| crystal | symmetry | functional | remark | energy of mixing from Pt3S2Se4 and Pt3Te2Se4 in the Cm structure [meV/atom] |
|---|---|---|---|---|
| monoclinic Pt₃TeSSe₄ | Cm, monoclinic | LDA | doubtful: it includes the strain energy of another functional's geometry | 11.82 |